{"compound": "MgRu2B2", "space_group": "P4/mbm", "method": "r²SCAN", "absorptive part ε_2 of the interband dielectric function averaged from 800 to 2500 nm": 31}